Computed values

When NbAsO3 (P21/m) is calculated with r2SCAN+rVV10, the mass density is 4.53 g/cm3, the signed distance to the hull of all other phases (positive above) is 103 meV per atom and the cohesion energy is 5.84 eV atom⁻¹.
When srilankite ZrTi2O6 is calculated with r2SCAN+U, the mass density is 4.94 g/cm3. In experiments on it, the density is 4.77 g/cm³ (srilankite).
When Ho2CrO5 (C2/c) is calculated with r2SCAN+U, the mass density is 7.05 g/cm3 and the signed distance to the hull of all other phases (positive above) is 66 meV per atom.
When PtTiF7 (P1) is calculated with r2SCAN+rVV10, the mass density is 5.32 g/cm3, the signed distance to the hull of all other phases (positive above) is 35 meV per atom and the cohesion energy is 4.52 eV atom⁻¹.
When PtAu2O5 (P21/m) is calculated with r²SCAN, the mass density is 9.11 g/cm3, the signed distance to the hull of all other phases (positive above) is 51 meV per atom, the cohesion energy is 3.61 eV atom⁻¹ and the density of states at the Fermi energy is 0.19 per eV per atom.
When Bi3SbTe6 (P-3m1) is calculated with r2SCAN+rVV10, the mass density is 7.51 g/cm3, the signed distance to the hull of all other phases (positive above) is 66 meV per atom, the cohesion energy is 2.71 eV atom⁻¹ and the density of states at the Fermi energy is 0.03 per eV per atom.
We ran r2SCAN+rVV10 on ZrMo2O7 (P-1) and found that its mass density is 5.58 g/cm3, its signed distance to the hull of all other phases (positive above) is 43 meV per atom, its cohesion energy is 6.38 eV atom⁻¹ and its density of states at the Fermi energy is 0.08 per eV per atom.
When ZrAg4As3 (P21/m) is calculated with r2SCAN+rVV10, the mass density is 8.44 g/cm3, the signed distance to the hull of all other phases (positive above) is 61 meV per atom, the cohesion energy is 3.79 eV atom⁻¹ and the density of states at the Fermi energy is 0.28 per eV per atom.
We ran r²SCAN on BaGe2O4 (P21/c) and found that its mass density is 4.43 g/cm3, its signed distance to the hull of all other phases (positive above) is 55 meV per atom and its cohesion energy is 5.16 eV atom⁻¹.
We ran r2SCAN+rVV10 on Ac3BiS3 (R3c) and found that its mass density is 8.03 g/cm3, its signed distance to the hull of all other phases (positive above) is 65 meV per atom and its cohesion energy is 5.44 eV atom⁻¹.
We ran r²SCAN on Na2CdSiO4 (I-42m) and found that its mass density is 3.85 g/cm3, its signed distance to the hull of all other phases (positive above) is 46 meV per atom and its cohesion energy is 4.59 eV atom⁻¹.
We ran r2SCAN+rVV10 on AgSiTe2 (P-1) and found that its mass density is 5.67 g/cm3, its signed distance to the hull of all other phases (positive above) is 30 meV per atom and its cohesion energy is 3.31 eV atom⁻¹.
When Rb2YSbS4 (R-3m) is calculated with vdW-DF3-opt2, the mass density is 3.93 g/cm3 and the signed distance to the hull of all other phases (positive above) is 18 meV per atom.
We ran r²SCAN on Ca3LaMnBi5 (Pmm2) and found that its mass density is 6.99 g/cm3, its signed distance to the hull of all other phases (positive above) is 69 meV per atom, its cohesion energy is 3.26 eV atom⁻¹ and its density of states at the Fermi energy is 0.35 per eV per atom.
When Ge2TaSe4 (P63/mmc) is calculated with r2SCAN+rVV10, the mass density is 6.79 g/cm3, the signed distance to the hull of all other phases (positive above) is 19 meV per atom, the cohesion energy is 4.42 eV atom⁻¹ and the density of states at the Fermi energy is 0.14 per eV per atom.
We ran r²SCAN on Hf2TiVAs2 (P-4m2) and found that its mass density is 10.06 g/cm3, its signed distance to the hull of all other phases (positive above) is 1 meV per atom, its cohesion energy is 5.58 eV atom⁻¹ and its density of states at the Fermi energy is 0.47 per eV per atom.